Calculated properties

Compound & Symmetry & Case & Method & Lowest zone-center optical phonon frequency (negative if imaginary) [cm^-1] \\
\hline
Ca2O & R-3m & on the lattice of Ca2N & vdW-DF-cx & 105.5 \\